compound & symmetry & functional & stiffness matrix element C13 [GPa] & stiffness matrix element C33 [GPa] & stiffness matrix element C44 [GPa] & Poisson's ratio from the Hill-averaged bulk and shear moduli & polycrystalline longitudinal sound velocity [km s⁻¹] & v$_{t}$ (polycrystal) [km s⁻¹] \\
\hline
VMn$_{2}$ & I4/mmm & HISS & 110.6 & 551.6 & 157.1 & 0.220 & 7.920 & 4.747 \\
Sc2NiTl & P4/mmm & GGA-PBEsol & 71.09 & 121.9 & 48.11 & 0.296 & 4.363 & 2.348 \\